Computed values

Hf2B2Bi [P-6m2] by rev-vdW-DF2 -> density 12.87 g/cm³, energy above competing phases 150 meV/atom, states at Fermi level 0.37 per eV per atom
Ir3ZnIn2 [P-3m1] by DFT-PBEsol -> density 15.54 g/cm³, states at Fermi level 0.206 per eV per atom
In2W2O7 [P-1] by DFT-r2SCAN -> density 6.14 g/cm³, energy above competing phases 81 meV/atom, cohesive energy 5.61 eV/atom
As2LiNaSe4 [Pc] by r²SCAN+rVV10 -> density 4.31 g/cm³, energy above competing phases 5 meV/atom, cohesive energy 3.10 eV/atom
CaHPt2Zn [P4/mmm] by DFT-r2SCAN -> density 11.43 g/cm³, cohesive energy 4.13 eV/atom, states at Fermi level 0.239 per eV per atom
alpha-MgNa2Pb by DFT-r2SCAN -> density 4.05 g/cm³, cohesive energy 1.92 eV/atom, states at Fermi level 0.016 per eV per atom
Pa3Ir [Pnma] by DFT-r2SCAN -> density 15.59 g/cm³, cohesive energy 6.94 eV/atom, states at Fermi level 1.674 per eV per atom
AsCsLiO4Tl [Cmc2_1] by r²SCAN+rVV10 -> density 5.78 g/cm³, cohesive energy 4.13 eV/atom
Br6Cu2Sn [R-3] by optB86b-vdW -> density 4.92 g/cm³, energy above competing phases 12 meV/atom
B3N6NaSr4 [Im-3m] by DFT-r2SCAN -> density 3.80 g/cm³, energy above competing phases -60 meV/atom, cohesive energy 5.22 eV/atom [experimental value: density = 3.754 g/cm³ (cubic, calculated from X-ray cell)]
DyRh2Bi [Fm-3m] by DFT-r2SCAN -> density 12.61 g/cm³, states at Fermi level 1.054 per eV per atom
IPtTe [P4_2/mmc] by r²SCAN+rVV10 -> density 8.46 g/cm³, energy above competing phases -38 meV/atom, cohesive energy 3.71 eV/atom, states at Fermi level 0.28 per eV per atom
FeMn2Ni [P4/mmm] by DFT-r2SCAN -> density 7.73 g/cm³, energy above competing phases 83 meV/atom, cohesive energy 4.01 eV/atom, states at Fermi level 0.45 per eV per atom
Cl2LiTe [R-3m] by r²SCAN+D4 -> density 3.43 g/cm³
La2S4Sn [I-42d] by r²SCAN+rVV10 -> density 5.24 g/cm³, energy above competing phases 48 meV/atom, cohesive energy 5.38 eV/atom
La3Th2 [R-3m] by r²SCAN+rVV10 -> density 8.73 g/cm³, energy above competing phases 27 meV/atom, cohesive energy 5.05 eV/atom, states at Fermi level 1.49 per eV per atom
α-lanthanum metaborate by r²SCAN+rVV10 -> density 4.26 g/cm³, energy above competing phases 13 meV/atom, cohesive energy 7.01 eV/atom [experimental value: density = 4.219 g/cm³ (single crystal, calculated from X-ray cell)]
Ga2GeNi3 [P6/mmm] by DFT-r2SCAN -> density 7.75 g/cm³, cohesive energy 4.24 eV/atom, states at Fermi level 0.533 per eV per atom
Ni2Si6Tb [Cmcm] by DFT-r2SCAN -> density 5.37 g/cm³, energy above competing phases 78 meV/atom, states at Fermi level 0.19 per eV per atom
InTeBr [P21/c] by r²SCAN+rVV10 -> density 5.14 g/cm³, cohesive energy 2.90 eV/atom
NiPb2Pd3Tm2 [Pn-3m] by DFT-PBEsol -> density 12.71 g/cm³, states at Fermi level 0.50 per eV per atom
Br2CdHg2S2 [I2_12_12_1] by r²SCAN+rVV10 -> density 6.28 g/cm³, energy above competing phases 16 meV/atom, cohesive energy 2.28 eV/atom
LiBiTe2 [R-3m] by r²SCAN+rVV10 -> density 6.67 g/cm³, energy above competing phases 4 meV/atom, cohesive energy 2.88 eV/atom
Al15AsO24 [R3] by DFT-r2SCAN -> density 4.11 g/cm³, energy above competing phases 74 meV/atom, cohesive energy 6.23 eV/atom
AlBe3LiMg [R3m] by DFT-r2SCAN -> density 1.86 g/cm³, energy above competing phases 128 meV/atom, cohesive energy 2.98 eV/atom, states at Fermi level 0.15 per eV per atom
Ca4InP6Rh6 [Im-3m] by DFT-PBEsol -> density 6.35 g/cm³, states at Fermi level 0.23 per eV per atom
CaO2Tl2 [R-3m] by r²SCAN+rVV10 -> density 8.45 g/cm³, energy above competing phases -21 meV/atom, cohesive energy 4.27 eV/atom
KBr3 [R-3m] by r²SCAN+rVV10 -> density 3.65 g/cm³, energy above competing phases 55 meV/atom, cohesive energy 2.32 eV/atom
AsBaBiCu [I4/mmm] by r²SCAN+rVV10 -> density 7.39 g/cm³, cohesive energy 3.65 eV/atom, states at Fermi level 0.437 per eV per atom
Ag2BaGeS4 [I-42m] by r²SCAN+rVV10 -> density 4.95 g/cm³, energy above competing phases -31 meV/atom, cohesive energy 4.05 eV/atom [experimental value: density = 4.898 g/cm³ (tetragonal, calculated from X-ray cell)]
matlockite-type barium hydride chloride by DFT-PBEsol -> density 4.33 g/cm³ [experimental value: density = 4.08 g/cm³ (PbClF type, 298 K)]
BaGe2Mg9 [P6/mmm] by DFT-r2SCAN -> density 2.75 g/cm³, cohesive energy 2.23 eV/atom, states at Fermi level 0.302 per eV per atom